Computed values

Crystal, Symmetry, System, Theory, Remark, Result
C₄VWZr₂ (112̄0), R3m, thickness t = 6.3 Å, HSE12s, -, electronic density of states near the Fermi level (within about 0.2 eV) 0.295 states/eV per atom
La₃O₁₂Ti₄, Amm2, "neutral La monovacancy (site 1 of 3), 38-atom cell, chemical potentials of the pure elements", SOGGA, doubtful: it includes the strain energy of another functional's geometry, defect formation enthalpy ΔH_f 7.28 eV